Computed values

| Compound | Space group | Theory | ω$_{p}$ [eV] | Square root of the mean-square Fermi velocity [×10⁵ m/s] | Resistivity–mean free path product (ρλ) [×10⁻¹⁶ Ω m²] | Smallest intraband plasma frequency [eV] | Largest intraband plasma frequency [eV] | ρ × λ (best axis) [×10⁻¹⁶ Ω m²] |
|---|---|---|---|---|---|---|---|---|
| Fe$_{5}$B$_{2}$ | Cmmm | r²SCAN | 4.04 | 4.11 | 14.3 | 3.50 | 4.53 | 11.4 |
| Rh$_{4}$Zn$_{2}$SnSi | P4/mmm | r²SCAN | 5.16 | 7.03 | 13.8 | 4.81 | 5.80 | 10.3 |
| Y6CoIn2 | Imm2 | r²SCAN | 0.93 | 1.46 | 92.4 | 0.80 | 1.03 | 77.9 |
| LaFeNi$_{2}$ | R$\bar{3}$m | r²SCAN | 2.31 | 2.24 | 22.7 | 1.35 | 2.66 | 17.4 |
| ZnSc2B6 | Pbam | r²SCAN | 3.64 | 5.10 | 20.5 | 2.34 | 5.37 | 10.4 |
| Mg$_{4}$In | I4/m | r²SCAN | 7.25 | 10.8 | 10.8 | 7.16 | 7.43 | 10.2 |
| Pd$_{14}$InGa | P4/mmm | r²SCAN | 4.58 | 3.45 | 9.67 | 4.30 | 4.72 | 9.28 |
| Ba3NiZn3 | C2/m | r²SCAN | 2.31 | 3.13 | 30.9 | 2.11 | 2.57 | 25.2 |
| Sr$_{2}$PdAuN | P4/mmm | r²SCAN | 3.20 | 4.62 | 25.1 | 2.51 | 4.25 | 14.7 |
| Co3Rh | P63/mmc | r²SCAN | 5.60 | 4.51 | 8.57 | 5.36 | 6.03 | 5.99 |
| Pb$_{2}$CdOsO$_{6}$ | P2$_{1}$/c | r²SCAN | 1.43 | 2.41 | 60.7 | 1.40 | 1.45 | 58.3 |
| La5Ge2P2 | Cmce | r2SCAN+rVV10 | 1.81 | 2.05 | 32.9 | 1.54 | 1.99 | 27.8 |